First-principles data

r²SCAN+rVV10 run on t-phase ZrO2 (P42/nmc) with 12.5% Gd (cation-site basis) and 3.12% compensating O vacancies (O-site basis), lattice-matched to the polar phase's (001) plane under 0% biaxial strain, own minimum-energy orientation, cation disorder from a single Zr28Gd4O62 SQS (remark: this method missed its lab check; the tetragonal cell is distorted, and is tetragonal only on average) finished: mean static relative permittivity at constant strain = 37.9, static ε^S_33 in the film frame, with the fourfold axis in the film plane = 35.9, ε_min^S (static, smallest principal value) = 24.5, intermediate principal low-frequency dielectric constant at constant strain, ionic plus electronic = 36.0, maximum principal value of the clamped static dielectric tensor (constant strain) = 53.3
TASK run on aluminum substituting for zinc together with added hydrogen near the amorphous Al2O3/amorphous InGaZn4O7 interface, distance from interface 1 into the amorphous InGaZn4O7: 0.1 Å (remark: one site in one model; one charge is only metastable; the glass itself may hold the carrier; the passivant doesn't stay bonded at the defect; its depth differs with its charge; the same calculation in HSE06 missed its lab check) finished: E_t − E_v (+2/0), a-InGaZn4O7 = 2.47 eV
r²SCAN+rVV10 run on clean Pt(111) surface after uptake of 5.0 O atoms/nm², simulation cell with a 0.80 nm² cross-section parallel to the surface (remark: r2SCAN+rVV10's magnetism here may be an artefact; this method missed its lab check on level shifts) finished: Φ = 6.06 eV, work function shift with respect to the unmodified surface = 0.27 eV
CCSD(T)//PBE0-D3(BJ) run on the gas-phase reaction ZrCl3(OtBu) → ZrCl3(OH) + Me2C=CH2 (remark: not checked against measurements) finished: Δ‡H at 298 K (one step) = 204.3 kJ/mol
HSE run on α-Al2O3 [R-3c], fluorine–vacancy defect pair (F_O–Vac_Al), charge -1, spin 1/2, about C1 symmetry, nucleus: Al with 6 O at 1.85 to 1.97 Å, 4.01 Å from the atom with the most spin (remark: the isotropic part lacks core polarization) finished: isotropic hyperfine parameter a for ²⁷Al = 5.03 MHz, b(²⁷Al) = (A_∥ − A_iso)/2 = 1.77 MHz
CCSD(T)//ωB97X-D3(BJ) run on dissociative attachment of a free electron to PbOCl2 (gas phase, products PbCl2⁻ and O) (remark: not checked against measurements) finished: 0 K thermochemical limit for the reaction = -0.76 eV
LAK on r²SCAN geometries run on amorphous phase of In-Ga-Zn-O with 3:2:1 cation stoichiometry, Ga atom (bonded to 4 O; 3.65 Å from the defect) at an O vacancy holding two H (charge +2; as one H on metal and a hydroxyl; the missing O was bonded to 2 In, 1 Ga and 1 Zn; nearest metals Ga at 1.9 Å, Zn at 2.4 Å, In at 2.7 Å, In at 3.0 Å and In at 3.7 Å) (remark: such values missed their lab check; a learned potential made the glass) finished: nuclear quadrupole coupling constant C_Q of ⁷¹Ga = -15.1 MHz
harmonic transition-state theory on rev-vdW-DF2 run on SiH2CH3* → CH3* + SiH2* on Si-terminated RhSi(011) (MnP type, lattice parameters b < a < c) (remark: this method missed its lab check on barriers) finished: log10(k_1/s⁻¹), forward step, T = 200 °C = 4.5, log10(k_1/s⁻¹), forward step, T = 300 °C = 6.0, log10(k_1/s⁻¹), forward step, T = 400 °C = 7.0, log10 of the reverse rate constant in s⁻¹ at 300 °C, per site at unit coverages = 4.5
r²SCAN + transition-state theory with a kT/h prefactor run on vacant O site near the boundary between non-crystalline SiO2 and non-crystalline InGaZnO4, 2.2 Å into the amorphous InGaZnO4 from interface 2, total charge +1, reaction: H in the O vacancy → the vacancy + H on a nearby anion (remark: one path at one site in one model; not checked against measurements) finished: log10 k_f (k_f in s⁻¹, ZPE-corrected) at 125 °C = -1.5, log10 k_f (k_f in s⁻¹, ZPE-corrected) at 400 °C = 4.6
PBE0-D3(BJ) on r²SCAN+rVV10 geometries run on hydrogenated amorphous silicon carbide (SiC:H) with 42% H (modelled as Si40C44H60), one Xe atom, at one cell's bottleneck, centred 1.59 Å from the nearest atom of the undisturbed glass, closest contact Xe to H 2.15 Å (remark: not checked against measurements; the glass is a bond-switching model) finished: energy barrier for permeation from the gas phase to the highest saddle point on the most favourable path through the glass = 2.56 eV, E_a for diffusion (highest transition state on the easiest route through the glass vs. the most stable site) = 2.18 eV
r²SCAN run on random bcc W0.833Re0.167 alloy finished: average Bader charge of Re = -0.59 e, average Bader charge of W = 0.12 e
rev-vdW-DF2 on r²SCAN+rVV10 geometries run on one yttrium atom on free-standing monolayer 1H-MoS2 with one molybdenum vacancy (remark: not checked against measurements; a trap on the path costs more to leave; leaving the opening costs more) finished: cross-layer diffusion barrier starting at the landing site = 0.14 eV